DFT results

Formula & System & Theory & Remark & E_des of the etch product [eV] \\
\hline
rutile-structured SnO2(110) after surface fluorination to 9.3 F/nm² & reaction Sn(HCOO)* + 3 F* → Sn vacancy + SnF3(HCOO)(g) at a top Sn atom (originally bonded to 5 O and 1 F), 1.29 nm² slab cell & r²SCAN+rVV10 & not checked against measurements; a state may be metastable; sensitive to the slab's thickness & 5.62 \\
ZnF2(110) slab & reaction Zn(Me2amd)2* → Zn vacancy + Zn(Me2amd)2(g) (Me2amd = N,N'-dimethylacetamidinate) at a top Zn atom (originally bonded to 5 F), 1.65 nm² slab cell & ωB97M-V//r²SCAN+rVV10 & not checked against measurements; a state may be metastable & 3.98 \\
bare wurtzite ZnO(10-10) & reaction Zn(OiPr)2* + 2 H* (on O) → Zn vacancy holding 2 H + Zn(OiPr)2(g) at a top Zn atom (originally bonded to 3 O), 1.34 nm² cell & HSE06-D3(BJ)//r²SCAN+rVV10 & not checked against measurements & 3.90 \\
SnF4(001) slab & reaction SnCl4* → Sn vacancy + SnCl4(g) at a top Sn atom (originally bonded to 6 F), 1.65 nm² slab cell & rev-vdW-DF2//r²SCAN+rVV10 & not checked against measurements; a state may be metastable & 1.30 \\
fluorinated beta-Ga2O3(010), 11.6 F/nm² & reaction Ga(hfac)2* + F* → Ga vacancy + GaF(hfac)2(g) at a top Ga atom (originally bonded to 3 F and 2 O), 1.37 nm² slab cell & ωB97M-V//r²SCAN+rVV10 & not checked against measurements; a state may be metastable; the surface is metastable, as it has a lower form & 4.26 \\
β-ZrF4(100) & reaction Zr(Me2amd)* + 3 F* → Zr vacancy + ZrF3(Me2amd)(g) (Me2amd = N,N'-dimethylacetamidinate) at a top Zr atom (originally bonded to 6 F), 1.54 nm² cell & r²SCAN+rVV10 & not checked against measurements & 4.08 \\
CoCl2(10-14) slab & reaction Co(CH3CN)* + 2 Cl* → Co vacancy + CoCl2(CH3CN)(g) at a top Co atom (originally bonded to 5 Cl), 1.49 nm² slab cell & RPBE//r²SCAN+rVV10 & not checked against measurements & 0.43 \\
HfF4 in amorphous form & reaction HfH2* + 2 F* → Hf vacancy + HfH2F2(g) at a top Hf atom (originally bonded to 6 F), 1.39 nm² slab cell & r²SCAN+rVV10 & not checked against measurements; one site of one small amorphous model & 3.23 \\